Simulation summary

| Formula | Symmetry | Case | Method | Remark | CBM effective mass [mₑ] |
|---|---|---|---|---|---|
| YScAlN$_3$ | Imm2, orthorhombic | - | DFT (LDA) | doubtful | 0.28 |
| La$_3$Si$_2$N$_3$O$_4$ | Immm, orthorhombic | biaxial ε$_∥$ = +2.25%, (001) plane | revTPSS | - | 0.49 |
| TiWO$_5$ | Pmc2$_1$, orthorhombic | [001], [010] shear strain component = +0.75% | DFT (PBE) | doubtful: the cell may not be fully relaxed | 1.01 |
| SnPt2S6 | P-3m1 | - | PBE+D3(BJ) | doubtful: the gap is so narrow that the bands may be inverted | 0.59 |
| In$_3$GaTe$_2$Se$_2$ | P3m1, trigonal | uniaxial strain ε = +2% along [1$\bar{1}$00] | r²SCAN+D3(BJ) | - | 0.10 |
| ordered AlP$_{0.75}$As$_{0.25}$ | Pm, monoclinic | - | RPBE+D3 | doubtful | 0.33 |
| ordered InTe$_{0.5}$Se$_{0.5}$ | R3m, rhombohedral | biaxial ε$_∥$ = -3%, (0001) plane | PBE+D3(BJ) | - | 0.08 |
| GeC$_5$ | P3m1, trigonal | biaxial ε$_∥$ = +2.4%, (0001) plane | DFT (LDA) | - | 0.45 |